DFT results

We ran HISS on a neutral N interstitial (Nᵢ) in Pt₅TlP (P4/mmm) (28-atom host supercell) and found that its electronic density of states near the Fermi level (within about 0.4 eV) is 0.216 states/eV per atom. As measured, Fe3Ga (Fm-3m) has an ordered moment of 1.5 μB (for Fe, 298 K, site A). When D03 Fe3Ga (Fm-3m) is calculated with r2SCAN+rVV10, the electronic density of states near the Fermi level (within about 0.4 eV) is 0.744 states/eV per atom, the spin polarization ratio near the Fermi energy is -55.18 % and the highest spin moment of any atom is 2.690 μB. We ran hybrid DFT (HSE06) on neutral Al on the Au site (AlAu) in Sr₂Au₂Al (Fdd2) (30-atom host supercell) and found that its electronic density of states near the Fermi level (within about 0.4 eV) is 0.474 states/eV per atom. We ran hybrid DFT (HSE06) on the neutral W vacancy (VW) in Nb₂WCo₉ (P4/mmm) (48-atom host supercell) and found that its electronic density of states near the Fermi level (within about 0.4 eV) is 0.389 states/eV per atom. We ran DFT (PBEsol) on Ti₅Ga₁₁ (P4mm) and found that its electronic density of states near the Fermi level (within about 0.4 eV) is 0.407 states/eV per atom. When Cd substituting for Mg in MgPt5As (P4/mmm) (1 in 4) is calculated with DFT (r2SCAN), the electronic density of states near the Fermi level (within about 0.4 eV) is 0.421 states/eV per atom. We ran HSE12 on Sc₃Ni₈In (R3m) and found that its electronic density of states near the Fermi level (within about 0.4 eV) is 0.494 states/eV per atom. When a neutral O vacancy (site 2 of 3) in VIrO5 (C2/c) (28-atom cell) is calculated with v2-sregTM, the electronic density of states near the Fermi level (within about 0.4 eV) is 0.440 states/eV per atom. When Ba₂Mg₃Al (R3̄m) is calculated with HSE03, the electronic density of states near the Fermi level (within about 0.4 eV) is 0.710 states/eV per atom. When a neutral H interstitial (Hᵢ) in CaPt₂Zn (C2/m) (36-atom host supercell) is calculated with DFT (PBEsol) (remark: doubtful: it relaxed to a cell whose proportions differ from the given one's by over 8%), the electronic density of states near the Fermi level (within about 0.4 eV) is 0.351 states/eV per atom. We ran DFT (r2SCAN) on a Pd-on-Co substitution (PdCo) (site 1 of 3) in NbWCo₄ (P3̄m1) (1-in-24 replacement) and found that its electronic density of states near the Fermi level (within about 0.4 eV) is 1.387 states/eV per atom. We ran DFT (r2SCAN) on Cd substituting for Sn (6-fold site) in Ir2PdSn4 (R-3m) (1 in 16) and found that its electronic density of states near the Fermi level (within about 0.4 eV) is 0.418 states/eV per atom. We ran MS0 on NbMoSn₂S₈ (Pmm2) and found that its electronic density of states near the Fermi level (within about 0.4 eV) is 0.368 states/eV per atom. We ran TASK on a Ti-on-Si substitution (TiSi) in beta1-trinickel silicide (1-in-8 replacement) and found that its electronic density of states near the Fermi level (within about 0.4 eV) is 0.603 states/eV per atom. When a Se-on-Te substitution (SeTe) (3-fold site) in delta-Sb₂Te (16.7% Se-doped) is calculated with HSE06+D3(BJ) (remark: doubtful), the electronic density of states near the Fermi level (within about 0.4 eV) is 0.141 states/eV per atom. We ran DFT (PBEsol) on neutral Y on the In site (YIn) in YPdAuIn (F4̄3m) (32-atom host supercell) and found that its electronic density of states near the Fermi level (within about 0.4 eV) is 0.475 states/eV per atom. When a Ca-on-Sr substitution (CaSr) in Sr₂Cu₄GeAs₃ (C222) (1-in-6 replacement) is calculated with DFT (PBEsol) (remark: doubtful: it relaxed to a cell whose proportions differ from the given one's by over 8%), the electronic density of states near the Fermi level (within about 0.4 eV) is 0.305 states/eV per atom. We ran mBEEF on BaPtAl₆ (P4/mmm) and found that its electronic density of states near the Fermi level (within about 0.4 eV) is 0.287 states/eV per atom. We ran DFT (r2SCAN) on Hf₂Zr₅NbN₈ (P2/m) and found that its electronic density of states near the Fermi level (within about 0.4 eV) is 0.311 states/eV per atom. We ran DFT (r2SCAN) on a Zn-on-In substitution (ZnIn) in LaIn₂Sn (P4/mmm) (1-in-16 replacement) and found that its electronic density of states near the Fermi level (within about 0.4 eV) is 0.479 states/eV per atom. We ran DFT (PBEsol) on V₅B₆ (Cmmm) and found that its electronic density of states near the Fermi level (within about 0.4 eV) is 0.371 states/eV per atom. We ran r2SCAN+rVV10+SOC on a Zn-on-Pd substitution (ZnPd) in MgPtPd₂ (P4/mmm) (1-in-16 replacement) and found that its electronic density of states near the Fermi level (within about 0.4 eV) is 0.713 states/eV per atom. We ran r2SCAN+rVV10 on Zn substituting for Mn in MnCo2Ge (Fm-3m) (1 in 8) and found that its electronic density of states near the Fermi level (within about 0.4 eV) is 0.454 states/eV per atom, its spin polarization ratio near the Fermi energy is 31.63 %, its cell spin magnetic moment is 35.76 μB and its highest spin moment of any atom is 3.246 μB. When an Au-on-Cu substitution (AuCu) in Ta₂CuAl₅ (P4/mmm) (1-in-4 replacement) is calculated with vdW-DF2, the electronic density of states near the Fermi level (within about 0.4 eV) is 0.548 states/eV per atom.